DFT results

At the SOGGA11 level, Pd4AuCuSn2 [Pmmm] (biaxially strained by -3% in the (001) plane) shows a volume of 16.4 Å³/atom.